Simulation summary

MoAl12 (space group Im-3), neutral Mo vacancy, Mo-rich by r2SCAN meta-GGA -> ΔEf without atomic relaxation 2.73 eV, total magnetic moment change ΔM 0.0 μB
ZrPtGa (space group P-62c), neutral Pt vacancy, site 2b at 0 0 0.25, Pt-rich by r2SCAN meta-GGA -> ΔEf without atomic relaxation 3.48 eV, total magnetic moment change ΔM 0.0 μB
PrCd2 (space group P6/mmm), neutral vacancy on the Cd sublattice, Cd-rich by r2SCAN meta-GGA -> ΔEf without atomic relaxation 1.54 eV
enargite Cu3AsS4, neutral vacancy on the As sublattice, As-rich by r2SCAN meta-GGA -> ΔEf without atomic relaxation 3.01 eV
Ta4AlC3 (space group P6_3/mmc), neutral vacancy on the Al sublattice, Al-rich by r2SCAN meta-GGA -> ΔEf without atomic relaxation 2.01 eV, total magnetic moment change ΔM 0.0 μB
Sc2Zr2N3 (space group C2/m), neutral vacancy on the N sublattice, 2a site (0, 0, 0), N-rich conditions by r2SCAN meta-GGA -> ΔEf without atomic relaxation 4.64 eV, total magnetic moment change ΔM 0.0 μB
ditantalum boride (space group I4/mcm), neutral vacancy on the B sublattice, B-rich by r2SCAN meta-GGA (remark: Another defect let the crystal relax to a form that is 9 meV per atom lower, so the crystal may be unstable, though in a metal so small a gain may come from the sampling of k-points) -> ΔEf without atomic relaxation 3.67 eV, total magnetic moment change ΔM 0.0 μB
BaFe2OS2 (space group Pmmn), neutral vacancy on the S sublattice, S-rich by r2SCAN meta-GGA -> ΔEf without atomic relaxation 4.06 eV, total magnetic moment change ΔM 0.0 μB
Ca2ZnAsP (space group Cmc2_1), neutral vacancy on the Ca sublattice, 4a site (0, 0.03, 0), Ca-rich conditions by r2SCAN meta-GGA -> ΔEf without atomic relaxation 4.61 eV, total magnetic moment change ΔM 0.0 μB
YPt2B (space group P6222), neutral Pt vacancy, Pt-rich by r2SCAN meta-GGA -> ΔEf without atomic relaxation 3.05 eV, total magnetic moment change ΔM 0.0 μB
WMo3Se8 (space group P-6m2), neutral vacancy on the W sublattice, W-rich by r2SCAN+rVV10 -> ΔEf without atomic relaxation 5.58 eV
Co2MnSi (space group P4/mmm), neutral vacancy on the Si sublattice, Si-rich by r2SCAN meta-GGA (remark: ends as Co on Si's site beside a vacancy of Co) -> ΔEf without atomic relaxation 4.24 eV, total magnetic moment change ΔM 2 μB
LiTaO3 (space group P-1), neutral Ta vacancy, Ta-rich by r2SCAN meta-GGA -> ΔEf without atomic relaxation 18.78 eV, total magnetic moment change ΔM 1 μB
Th5Pb4 (space group P6_3/mcm), neutral vacancy on the Pb sublattice, Wyckoff position 2b (0, 0, 0), in the Pb-rich limit by r2SCAN meta-GGA -> ΔEf without atomic relaxation 1.60 eV
Ti3NiAl2N (space group Fd-3m), neutral vacancy on the Ni sublattice, Ni-rich by r2SCAN meta-GGA -> ΔEf without atomic relaxation 3.39 eV, total magnetic moment change ΔM 0.0 μB
SrNiGe (space group Pnma), neutral Sr vacancy, Sr-rich by r2SCAN meta-GGA -> ΔEf without atomic relaxation 3.03 eV, total magnetic moment change ΔM 0.0 μB